First-principles data

r2SCAN gives Ir2 Mg2 Ru1 Sc5 (P4/mbm, no. 127) an interband part of Im ε(ω) at a photon energy of 0.5 eV of 96, an interband part of Im ε(ω) at a photon energy of 0.75 eV of 61, an interband part of Im ε(ω) at a photon energy of 1 eV of 39, an interband part of Im ε(ω) at a photon energy of 1.25 eV of 26, an interband part of Im ε(ω) at a photon energy of 1.5 eV of 25 and an interband part of Im ε(ω) at a photon energy of 2 eV of 18.
r2SCAN gives Hf4RhPd (Cmmm) an interband part of Im ε(ω) at a photon energy of 0.5 eV of 49, an interband part of Im ε(ω) at a photon energy of 0.75 eV of 42, an interband part of Im ε(ω) at a photon energy of 1 eV of 27, an interband part of Im ε(ω) at a photon energy of 1.25 eV of 25, an interband part of Im ε(ω) at a photon energy of 1.5 eV of 27 and an interband part of Im ε(ω) at a photon energy of 2 eV of 26.
r2SCAN gives DyNi2P2 (I4/mmm) an interband part of Im ε(ω) at a photon energy of 0.5 eV of 16, an interband part of Im ε(ω) at a photon energy of 0.75 eV of 26, an interband part of Im ε(ω) at a photon energy of 1 eV of 31, an interband part of Im ε(ω) at a photon energy of 1.25 eV of 30, an interband part of Im ε(ω) at a photon energy of 1.5 eV of 19 and an interband part of Im ε(ω) at a photon energy of 2 eV of 13.
r2SCAN predicts that Ni4 Pd1 Pt1 (Pmmm, no. 47) has an interband part of Im ε(ω) at a photon energy of 3 eV of 9.6 and an interband part of Im ε(ω) at a photon energy of 5 eV of 5.1.